| crystal | space group | system | expt. | method | remark | result |
|---|---|---|---|---|---|---|
| cobalt sulfoantimonide | P2₁3, No. 198 | nitrogen substituting for sulfur, 1 out of 8 | - | PET-OMat-S (machine-learned potential) | - | substitution energy 2.74 eV |
| ordered Hf₀.₂₅Zr₀.₅Ti₀.₂₅N | P2/m, No. 10 | - | - | r2SCAN | - | density of states within about 0.4 eV of the Fermi level 0.366 states/eV per atom |
| (1 1 0) rock-salt baria surface | Fm3̄m, No. 225 | thickness t = 11.7 Å | bulk BaO (NaCl type, Fm-3m): smallest direct gap = 3.98 eV (single crystal, 2 K, direct gap at X point) | HSE06@PBE | - | calculated smallest direct gap 3.035 eV |
| Ge₃Si₃VW₂ | Cm, No. 8 | - | - | rVV10 | - | density of states within about 0.4 eV of the Fermi level 0.294 states/eV per atom |
| WMo | Cmmm | (100) surface, 9.4 Å film | - | optB86b-vdW | - | density of states within about 0.2 eV of the Fermi level 0.999 states/eV per atom |
| gallium monophosphide | - | - | bulk modulus = 88.2 GPa (zincblende, ultrasonic) | PBE | - | bulk modulus 78 GPa |
| Cr₂P₃W | P6̄m2, No. 187 | iron substituting for chromium, 1 out of 8 | - | PBEsol | doubtful | net spin moment of the cell 2.06 μB |
| cubic strontium titanium trioxide | - | yttrium substituting for strontium, 1 out of 8 | - | PBE | - | substitution energy -0.13 eV |